At the BEEF-vdW against the same mixture relaxed again level, rhombohedral NaSc₃Ga₄Hf₂N₁₀ [R3m, rhombohedral] (compare: mixture) shows a BEEF-vdW energy relative to the mixture of competing phases of 26 meV/atom. At the DFT-HSE06 level, SiC3 [I-42d] shows a calculated energy band gap of 2.34 eV. According to DFT-r2SCAN, tetragonal Hf₂ZrGeO₈ [I4̄2m, tetragonal] has a V/N of 10.9 Å³ per atom. At the DFT-r2SCAN level, trigonal Co₂Ni₂Cu₅C [P3m1, trigonal] (remark: the magnetic order is undecided) shows a net magnetization of 0.51 μB/atom. According to RPBE, the (0 0 1) surface plane of orthorhombic Au₂GaGe₃As [Pmma, orthorhombic] has an OH adsorption energy (RPBE) of -0.59 eV. According to r2SCAN+rVV10, the (1 1 1̄) surface plane of monoclinic Sc₂CrZrGe₄Se₁₂ [C2, monoclinic] has a surface energy per unit area of 0.37 J/m2. According to r2SCAN+rVV10, cubic HgGa₂F₆ [Fd3̄m, cubic] has an E_f of -2.55 eV/atom. According to DFT-r2SCAN, tetragonal Ho₂Pt [I4/mcm, tetragonal] has a shear elastic modulus of 18 GPa and a Young's modulus E of 50 GPa. At the DFT-r2SCAN level, Ni3Pt7 [R-3m] (remark: the magnetic order is undecided) shows a net magnetization of 0.41 μB/atom. According to DFT-r2SCAN, triclinic K₂BaGe₄B₁₄N₁₄ [P1, triclinic] has a calculated energy band gap of 1.54 eV. At the r2SCAN+rVV10 level, the (3 1 1̄) surface plane of monoclinic AgAu₂In₃O₆ [C2/m, monoclinic] shows an E_vac − E_VBM of 5.43 eV. According to r2SCAN+U, Ruddlesden-Popper Sr₃Fe₂O₇ (remark: the magnetic order is undecided) has a net magnetization of 0.67 μB/atom.